Simulation summary

formula; symmetry; case; method; remark; result
Al3MgBa; I-4m2; with the lattice vectors of BaMgGa3; r²SCAN+rVV10; -; density of states within about 0.2 eV of the Fermi energy 0.343 states/eV per atom
CSi2; C2/m; -; DFT-r2SCAN; -; density of states within about 0.2 eV of the Fermi energy 0.137 states/eV per atom
TlMgO6Cl; P312; -; WC; -; density of states within about 0.2 eV of the Fermi energy 0.500 states/eV per atom
Sn2Mg; P-62m; with the lattice vectors of MgIn2; DFT-PBEsol; doubtful; density of states within about 0.2 eV of the Fermi energy 0.459 states/eV per atom
InEu3O; Pm-3m; -; WC; -; "density of states within about 0.2 eV of the Fermi energy 2.735 states/eV per atom; degree of spin polarisation around EF 66.04 %; largest atomic spin magnetic moment 6.714 μ_B"
Pt2LaCaAs2; P-3m1; -; DFT-r2SCAN; -; density of states within about 0.2 eV of the Fermi energy 0.268 states/eV per atom
Zn2Ag2Y; I4/mmm; (110) in-plane biaxial strain of -2.4%; r²SCAN-L; -; density of states within about 0.2 eV of the Fermi energy 0.534 states/eV per atom
MoN (molybdenum mononitride); R3m; -; r²SCAN-L; -; "density of states within about 0.2 eV of the Fermi energy 0.408 states/eV per atom; ⟨vF⟩ 6.096 10⁵ m/s"
Ni2ZrSi2; I4/mmm; +2.4% equibiaxial strain in (001), other strain components zero; WC; -; density of states within about 0.2 eV of the Fermi energy 0.566 states/eV per atom
Au3BaSi; I4mm; -; AM05; -; density of states within about 0.2 eV of the Fermi energy 0.398 states/eV per atom
Ga2Ag2Y; I4/mmm; -; DFT-PBEsol; -; "density of states within about 0.2 eV of the Fermi energy 0.525 states/eV per atom; VRH shear modulus G 29.10 GPa; VRH Young's modulus 79.20 GPa; C11 116.1 GPa; C12 74.79 GPa; C13 86.46 GPa"
SnRhBaGe2; I4mm; with the lattice vectors of BaNiSnGe2; DFT-r2SCAN; -; "density of states within about 0.2 eV of the Fermi energy 0.337 states/eV per atom; isotropically averaged Drude plasma energy 4.186 eV; ħω_p,ab 4.055 eV; intraband plasma frequency ωp (E ∥ c) 4.437 eV; direction-averaged resistivity scaling figure of merit (ρ0λ) 19.53 10⁻¹⁶ Ω m²; ab-plane ρ × λ 21.12 10⁻¹⁶ Ω m²"